[TM] PdRuSi2 (space group #26): near-Fermi-level density of states (DOS, window half-width ≈ 0.2 eV) = 0.186 states/eV per atom